Computed values

Al4PSb2As (Pmm2) was studied in DFT-PBEsol, where its hole mass (harmonic mean over directions) equals 0.212 m_e, its shear modulus (Hill average) equals 34.29 GPa, its Young's modulus (Hill average) equals 87.37 GPa, its highest zone-centre vibration of the computed cell equals 385.6 cm⁻¹, its energy of mixing from Al4PAs3 and Al4PSb3 in the Pmm2 structure equals 25.89 meV/atom and its Poisson's ratio (Hill average) equals 0.274.
Cs replacing Rb in RbAu4In2 (I4/mcm) (1 of 4 replaced) was studied in DFT-PBE, where its density of states within about 0.4 eV of the Fermi level equals 0.337 states/eV per atom.
Within DFT-r2SCAN, Te replacing I in a sheet of NbS2I2 (8.33% Te doping) is found to have a net spin moment of the cell of 1 μB and a largest spin moment on one atom of 0.409 μB.
A sheet of SbAsN2 was studied in DFT-HSE06, where its theoretical band gap equals 2.7 eV.